Calculated properties

At the ωB97M-V//r2SCAN+rVV10 level, the reaction O-H* + RuO4 → O-RuO3(OH)* at a full inhibitor layer of methanesulfonic acid (bound by MeSO3H + OH* → CH3SO3* + H2O; 3.4 per nm²), less one molecule per cell, on amorphous SiO2 with 4.1 OH/nm² (1.45 nm² cell) (remark: not checked against measurements; one patch of a glass that a learned potential made; the slab has a lower form) shows a TS energy relative to separated reactants of 1.08 eV, a reaction barrier from the adsorbed state of 1.66 eV and a ΔE‡ shift of the TS level by the inhibitor (inhibited − uninhibited, best site on each) of 0.11 eV. At the ωB97M-V//r2SCAN+rVV10 level, the reaction Mo(CO)6 → Mo(CO)5* + CO at a full inhibitor layer of hexanethiol (bound by HexSH + OH* → C6H13S* + H2O; 4.5 per nm²), less one molecule per cell, on amorphous Al2O3 with 7.2 OH/nm² (1.11 nm² cell) (remark: not checked against measurements; from a constrained structure, not a true saddle; one patch of a glass that a learned potential made; the slab has a lower form) shows a TS energy relative to separated reactants of 1.98 eV and a reaction barrier from the adsorbed state of 2.57 eV. According to rev-vdW-DF2//r2SCAN+rVV10, the reaction Ru(tmm)(CO)3 → Ru(tmm)(CO)2* + CO (Ru(tmm)(CO)3 = tricarbonyl(trimethylenemethane)ruthenium) at a full inhibitor layer of bis(dimethylamino)dimethylsilane (bound by SiMe2(NMe2)2 + H* → SiC4H12N* + C2H7N; 3.1 per nm²) on amorphous Ta2O5 with 4.7 OH/nm² (1.27 nm² cell) (remark: not checked against measurements; from a constrained structure, not a true saddle; one patch of a glass that a learned potential made; the slab has a lower form) has a TS energy relative to separated reactants of 4.21 eV, a reaction barrier from the adsorbed state of 4.58 eV and a ΔE‡ shift of the TS level by the inhibitor (inhibited − uninhibited, best site on each) of 3.33 eV. According to HSE06-D3(BJ)//r2SCAN+rVV10, the reaction O-H* + HfCp(NMe2)3 → O-Hf(C5H5)(NMe2)2* + HNMe2 (HfCp(NMe2)3 = (cyclopentadienyl)tris(dimethylamido)hafnium) at a full inhibitor layer of pyrrole (bound by pyrrole + OH* → C4H4N* + H2O; 3.3 per nm²), less one molecule per cell, on amorphous HfO2 with 6.7 OH/nm² (1.19 nm² cell) (remark: not checked against measurements; an unconfirmed saddle; one patch of a glass that a learned potential made) has a TS energy relative to separated reactants of -0.05 eV, a reaction barrier from the adsorbed state of 1.55 eV and a ΔE‡ shift of the TS level by the inhibitor (inhibited − uninhibited, best site on each) of 1.70 eV.